r²SCAN gives Al2GaN3 (space group #139) (-0.8% biaxial strain in the (001) plane) a volume per atom of 9 Å3/atom.